K2FeGeTe4 in I-42m, #121; SevenNet-l3i5+D3(BJ) (machine-learned potential); lowest optical phonon at the zone centre (negative if imaginary): 37.72 cm⁻¹